DFT results

Within spin-polarised G₀W₀@HSE06 (with PBEsol+U's spin-orbit coupling added), Li8MnO6 in R-3 is found to have a splitting of the conduction edge between the spins by G0W0 from HSE06 with spin-orbit coupling of 0.00 eV, a band gap by G0W0 from HSE06 with spin-orbit coupling of 5.24 eV and a margin from the conduction edge up to the lowest empty d level by G0W0 from HSE06 with spin-orbit coupling of 0.00 eV.

V2WO6 in P42/mnm was studied in spin-polarised G₀W₀@HSE06 (with PBEsol+U's spin-orbit coupling added), where its splitting of the conduction edge between the spins by G0W0 from HSE06 with spin-orbit coupling equals 0.00 eV, its band gap by G0W0 from HSE06 with spin-orbit coupling equals 2.12 eV and its margin from the conduction edge up to the lowest empty d level by G0W0 from HSE06 with spin-orbit coupling equals 0.00 eV.

Within spin-polarised G₀W₀@HSE06 (with r2SCAN+U's spin-orbit coupling added), TiFeO₃ in Cc, no. 9 is found to have a splitting of the conduction edge between the spins by G0W0 from HSE06 with spin-orbit coupling of 0.00 eV, a band gap by G0W0 from HSE06 with spin-orbit coupling of 1.99 eV and a margin from the conduction edge up to the lowest empty d level by G0W0 from HSE06 with spin-orbit coupling of 0.00 eV.

VB₂O₄ in C2/c, no. 15 was studied in spin-polarised G₀W₀@HSE06 (with r2SCAN+U's spin-orbit coupling added), where its splitting of the conduction edge between the spins by G0W0 from HSE06 with spin-orbit coupling equals 0.00 eV, its band gap by G0W0 from HSE06 with spin-orbit coupling equals 6.10 eV and its margin from the conduction edge up to the lowest empty d level by G0W0 from HSE06 with spin-orbit coupling equals 0.00 eV.

V₃CaO₈ in C2/m, no. 12 was studied in spin-polarised G₀W₀@HSE06 (with r2SCAN+U's spin-orbit coupling added), where its splitting of the conduction edge between the spins by G0W0 from HSE06 with spin-orbit coupling equals 0.41 eV, its band gap by G0W0 from HSE06 with spin-orbit coupling equals 2.64 eV and its margin from the conduction edge up to the lowest empty d level by G0W0 from HSE06 with spin-orbit coupling equals 0.00 eV.

Mo₂CaO₄ in Fd3̄m, no. 227 was studied in spin-polarised G₀W₀@HSE06 (with PBEsol+U's spin-orbit coupling added), where its splitting of the conduction edge between the spins by G0W0 from HSE06 with spin-orbit coupling equals 0.00 eV, its band gap by G0W0 from HSE06 with spin-orbit coupling equals 3.39 eV and its margin from the conduction edge up to the lowest empty d level by G0W0 from HSE06 with spin-orbit coupling equals 0.19 eV.

Within spin-polarised G₀W₀@HSE06 (with r2SCAN+U's spin-orbit coupling added), CrAlCl₆ in C2, no. 5 is found to have a splitting of the conduction edge between the spins by G0W0 from HSE06 with spin-orbit coupling of 1.04 eV, a band gap by G0W0 from HSE06 with spin-orbit coupling of 5.47 eV and a margin from the conduction edge up to the lowest empty d level by G0W0 from HSE06 with spin-orbit coupling of 0.00 eV.

Fe₂MnO₄ in Imma, no. 74 was studied in spin-polarised G₀W₀@HSE06 (with PBEsol+U's spin-orbit coupling added), where its splitting of the conduction edge between the spins by G0W0 from HSE06 with spin-orbit coupling equals 0.79 eV, its band gap by G0W0 from HSE06 with spin-orbit coupling equals 1.85 eV and its margin from the conduction edge up to the lowest empty d level by G0W0 from HSE06 with spin-orbit coupling equals 0.00 eV.

Within spin-polarised G₀W₀@HSE06 (with r2SCAN+U's spin-orbit coupling added), V₂CuO₆ in P1̄, no. 2 is found to have a splitting of the conduction edge between the spins by G0W0 from HSE06 with spin-orbit coupling of 0.00 eV, a band gap by G0W0 from HSE06 with spin-orbit coupling of 4.18 eV and a margin from the conduction edge up to the lowest empty d level by G0W0 from HSE06 with spin-orbit coupling of 0.00 eV.

Within spin-polarised G₀W₀@HSE06 (with r2SCAN+U's spin-orbit coupling added), V4O7F5 in P1 is found to have a splitting of the conduction edge between the spins by G0W0 from HSE06 with spin-orbit coupling of 0.00 eV, a band gap by G0W0 from HSE06 with spin-orbit coupling of 2.91 eV and a margin from the conduction edge up to the lowest empty d level by G0W0 from HSE06 with spin-orbit coupling of 0.00 eV.

LiMnVO4 in Cmcm was studied in spin-polarised G₀W₀@HSE06 (with r2SCAN+U's spin-orbit coupling added), where its splitting of the conduction edge between the spins by G0W0 from HSE06 with spin-orbit coupling equals 0.00 eV, its band gap by G0W0 from HSE06 with spin-orbit coupling equals 4.13 eV and its margin from the conduction edge up to the lowest empty d level by G0W0 from HSE06 with spin-orbit coupling equals 0.00 eV.

Within spin-polarised G₀W₀@HSE06 (with PBEsol+U's spin-orbit coupling added), Ti₃FeKO₈ in Cm, no. 8 is found to have a splitting of the conduction edge between the spins by G0W0 from HSE06 with spin-orbit coupling of 0.00 eV, a band gap by G0W0 from HSE06 with spin-orbit coupling of 4.45 eV and a margin from the conduction edge up to the lowest empty d level by G0W0 from HSE06 with spin-orbit coupling of 0.00 eV.

Within spin-polarised G₀W₀@HSE06 (with r2SCAN+U's spin-orbit coupling added), MgVO3 in Pnma is found to have a splitting of the conduction edge between the spins by G0W0 from HSE06 with spin-orbit coupling of 0.00 eV, a band gap by G0W0 from HSE06 with spin-orbit coupling of 1.95 eV and a margin from the conduction edge up to the lowest empty d level by G0W0 from HSE06 with spin-orbit coupling of 0.00 eV.

Within spin-polarised G₀W₀@HSE06 (with PBEsol+U's spin-orbit coupling added), V2Si2O7 in P-1 is found to have a splitting of the conduction edge between the spins by G0W0 from HSE06 with spin-orbit coupling of 0.00 eV, a band gap by G0W0 from HSE06 with spin-orbit coupling of 4.22 eV and a margin from the conduction edge up to the lowest empty d level by G0W0 from HSE06 with spin-orbit coupling of 0.00 eV.

Cr₂SiO₄ in Fddd, no. 70 was studied in spin-polarised G₀W₀@HSE06 (with PBEsol+U's spin-orbit coupling added), where its splitting of the conduction edge between the spins by G0W0 from HSE06 with spin-orbit coupling equals 0.00 eV, its band gap by G0W0 from HSE06 with spin-orbit coupling equals 4.79 eV and its margin from the conduction edge up to the lowest empty d level by G0W0 from HSE06 with spin-orbit coupling equals 0.58 eV.

Within spin-polarised G₀W₀@HSE06 (with r2SCAN+U's spin-orbit coupling added), CoLa₄O₈ in Cmmm, no. 65 is found to have a splitting of the conduction edge between the spins by G0W0 from HSE06 with spin-orbit coupling of 0.44 eV, a band gap by G0W0 from HSE06 with spin-orbit coupling of 2.77 eV and a margin from the conduction edge up to the lowest empty d level by G0W0 from HSE06 with spin-orbit coupling of 0.00 eV.